ordered NaTa0.5Nb0.5O3(11-20) surface (R-3), 8.2 Å film; PBEsol; electron affinity (EA): 3.97 eV
1T-PtSe2 (P-3m1), sheet, 2 layers; PBE+D3(BJ); electron affinity (EA): 4.58 eV
ilmenite KO3Sb(11-20) surface, 5.5 Å film; r2SCAN; electron affinity (EA): 3.47 eV
ordered Hf0.5Ti0.5O2(100) surface (I-4m2), 7.8 Å film; r2SCAN+rVV10; electron affinity (EA): 3.71 eV